DFT results

Task: estimate the GGA-PBEsol result for the (001) TaMoB surface (Cmcm) (d_slab = 7.9 Å).
Answer: surface energy 3.83 J/m²

Task: estimate the r2SCAN+SOC result for the (010) Bi2AsS2 surface (C2/m) (d_slab = 8.1 Å) (remark: doubtful: it includes the strain energy of another functional's geometry).
Answer: surface energy 0.52 J/m²

Q: What does r²SCAN give for the (10-10) surface of Cs3AuO (P63/mmc) (20.1 Å film)?
A: The surface energy is 0.10 J/m².

Task: estimate the HSE result for the (11-20) BaLaPd2Ga2 surface (P-3m1) (d_slab = 9.0 Å) (remark: doubtful: it includes the strain energy of another functional's geometry).
Answer: surface energy 0.80 J/m²

Task: estimate the TM result for the (010) AlSb surface (Cm) (d_slab = 9.6 Å) (remark: doubtful: it includes the strain energy of another functional's geometry).
Answer: surface energy 0.50 J/m²

Task: estimate the HSE result for the (101) Co2ZnAl3 surface (P4/mmm) (d_slab = 10.9 Å) (remark: doubtful: it includes the strain energy of another functional's geometry).
Answer: surface energy 1.85 J/m²

Q: What does GGA-PBEsol give for the (001) RuRh5Al6 surface (Immm) (d_slab = 18.9 Å)?
A: The surface energy is 2.30 J/m².

Task: estimate the LDA result for the (11-20) surface of Ti2InN (P63/mmc) (6.1 Å film) (remark: doubtful: it includes the strain energy of another functional's geometry).
Answer: surface energy 2.23 J/m²

Q: What does r²SCAN give for the (100) surface of Sc2Zn2Al (P4/mbm) (13.4 Å film)?
A: The surface energy is 1.54 J/m².

Task: estimate the r2SCAN+rVV10 result for the (010) LaNiAu2 surface (Cmcm) (d_slab = 14.6 Å).
Answer: surface energy 1.35 J/m²

Q: What does SevenNet-0 (machine-learned potential) give for the (11-20) Hf2CSn surface (R3m) (d_slab = 4.9 Å)?
A: The surface energy is 1.77 J/m².

Task: estimate the HSE result for the (110) surface of SrMgLaIn (P4mm) (8.4 Å film) (remark: doubtful: it includes the strain energy of another functional's geometry).
Answer: surface energy 0.63 J/m²